[harmonic transition-state theory on optB88-vdW//rev-vdW-DF2] C2H4* + O* → CH2CH* + OH* step on the (10-15) surface of Ru (remark: the same calculation in rev-vdW-DF2 missed its lab check on barriers): lg(kf/s⁻¹) at 200 °C, site-normalised, unit coverages = -4.0, lg(kf/s⁻¹) at 300 °C, site-normalised, unit coverages = -1.0, lg(kf/s⁻¹) at 400 °C, site-normalised, unit coverages = 1.1, log10 of the backward rate constant in site⁻¹ s⁻¹ at 300 °C and unit coverages = 2.5